{"compound": "ZrHfS2Se2", "space_group": "P-3m1, No. 164", "system": "neutral vacancy on the S sublattice, simulation box of 24 atoms", "method": "DFT (LDA)", "remark": "doubtful: the moment doesn't fit the electron count, so bands are partly filled on this k-mesh", "net spin moment of the cell [μB]": 0.702, "largest spin moment on one atom [μB]": 0.169}
{"compound": "Mg2ZnO3", "space_group": "P-3m1", "system": "neutral Zn vacancy, 24-atom cell", "method": "optB86b-vdW+U", "net spin moment of the cell [μB]": 2, "largest spin moment on one atom [μB]": 0.228}
{"compound": "InSc2YN4", "space_group": "I-4m2, No. 119", "system": "neutral vacancy on the N sublattice (next to 1 In, 3 Sc and 2 Y), simulation box of 32 atoms", "method": "DFT-PBEsol", "remark": "doubtful", "net spin moment of the cell [μB]": 0.109, "largest spin moment on one atom [μB]": 0.006}
{"compound": "zinc blende AlP", "space_group": "F-43m, No. 216", "system": "neutral Al interstitial, simulation box of 54 atoms", "method": "DFT-r2SCAN", "remark": "doubtful: the moment doesn't fit the electron count, so bands are partly filled on this k-mesh", "net spin moment of the cell [μB]": 0.555, "largest spin moment on one atom [μB]": 0.012}
{"compound": "TiZr2HfO8", "space_group": "I-42m, No. 121", "system": "neutral interstitial H, simulation box of 24 atoms", "method": "DFT-PBE", "net spin moment of the cell [μB]": 1, "largest spin moment on one atom [μB]": 0.545}
{"compound": "Al2Ga3InN6", "space_group": "P3m1, No. 156", "system": "Cd atom occupying an Al lattice site (site 1 of 2), substitution level 1/6", "method": "DFT-PBE", "remark": "doubtful: the moment doesn't fit the electron count, so bands are partly filled on this k-mesh", "net spin moment of the cell [μB]": 0.672, "largest spin moment on one atom [μB]": 0.038}
{"compound": "Li5TiP3", "space_group": "P-1", "system": "neutral Li-on-Ti antisite, 36-atom cell", "method": "DFT-HSE06", "remark": "doubtful", "net spin moment of the cell [μB]": 0.000, "largest spin moment on one atom [μB]": 0.318}
{"compound": "MnPd", "space_group": "Pm-3m", "system": "neutral Pd vacancy, 32-atom cell", "method": "DFT (LDA)", "net spin moment of the cell [μB]": 0.000, "largest spin moment on one atom [μB]": 3.570}